When a sheet of InS is calculated with HSE06, the ionization potential is 6.89 eV.
We ran PBE+D3(BJ) on monoclinic ordered W0.5Mo0.5Se0.25Te1.75 [Pm] and found that its volume is 24.1 Å³ per atom.
We ran PET-OMat-S (machine-learned potential) on tetragonal Cs6FeZnCl10 [I-42m] and found that its shear modulus (Hill average) is 5.57 GPa, its Young's modulus (Hill average) is 14.28 GPa, its elastic constant C11 is 15.01 GPa, its elastic constant C12 is 7.41 GPa, its elastic constant C13 is 9.03 GPa and its elastic constant C33 is 18.02 GPa.
We ran PBE on rhombohedral ScAgS2 [R3m] and found that its mean electron effective mass is 0.67 electron masses.
We ran mBJ on kalsilite (KAlSiO4) [P63] and found that its hole mass (harmonic mean over directions) is 2.507 m_e.
When rhombohedral Rb2ZnSeSO6 [R-3m] is calculated with SevenNet-0 (machine-learned potential), the elastic constant C44 is 11.26 GPa, the Poisson's ratio (Hill average) is 0.421, the longitudinal speed of sound in a polycrystal is 3.572 km/s, the transverse speed of sound in a polycrystal is 1.322 km/s and the elastic Debye temperature is 177.7 K.
When MgS2 [R-3m] (started as R-3m) is calculated with PBE+D3(BJ), the volume is 20.6 Å³ per atom.
We ran r2SCAN on rhombohedral PtNi3Si4 [R3] (-4.5% biaxial strain in the (0001) plane) and found that its density of states within about 0.2 eV of the Fermi level is 0.403 states/eV per atom.
When trigonal CoPt2Ni2Si4 [P3m1] (+0.5% uniaxial strain along [0001]) is calculated with LDA, the density of states within about 0.2 eV of the Fermi level is 0.485 states/eV per atom, the energy relative to the unstrained cell is 0.216 meV/atom and the uniaxial stress, positive in tension is 0.987 GPa.
When trigonal SnSi2C3 [P3m1] is calculated with PBEsol0, the calculated band gap is 1.92 eV.
We ran rev-vdW-DF2 on hexagonal SnWTe4 [P-6m2] (-1.5% biaxial strain in the (0001) plane) and found that its strain normal to the (0001) plane is 0.742 %.
When monoclinic YInAl2N4 [Cm] (on the lattice of YInGa2N4) is calculated with r2SCAN (remark: doubtful), the hole mass (harmonic mean over directions) is 0.599 m_e.